Computed values

formula	symmetry	functional	result
ZnGaPS	Pmm2, No. 25	HSE06 with spin-orbit coupling where it matters, over all directions	mean electron effective mass 0.25 electron masses
Al3B5	R-3m	r2SCAN meta-GGA	density 3.12 g/cm³; energy above competing phases 29 meV/atom; cohesive energy 5.25 eV/atom; states at Fermi level 0.13 per eV per atom
BaPr2Te2F4 (001)	I4/mmm, No. 139	r2SCAN meta-GGA	surface energy 0.11 J/m²
LiHg2Cd4Ga	I4/mcm, No. 140	r2SCAN meta-GGA	width of the hyperbolic range of photon energy 0.00 eV; chroma C* 0.0; lightness L* 93; redness a* 0.00; yellowness b* 0.0; least plasma energy over polarisations 4.94 eV